Q: What does PET-MAD-S 1.6+D3(BJ) (machine-learned potential) give for the (110) face of RuSn (space group Pm-3m, cubic) (film thickness 9.0 Å)?
A: The specific surface energy is 1.62 J/m^2.